First-principles data

Within PBEsol, Lu1 O7 Si2 Y1 in C2 is found to have a hole mass (harmonic mean over directions) of 2.567 m_e, a shear modulus (Hill average) of 62.46 GPa, a Young's modulus (Hill average) of 164.3 GPa, a Poisson's ratio (Hill average) of 0.316 and a longitudinal speed of sound in a polycrystal of 6.720 km/s. Within SCAN, In5Al3N8 in C2/m (+1% biaxial strain in the (010) plane) is found to have a hole mass (harmonic mean over directions) of 0.692 m_e.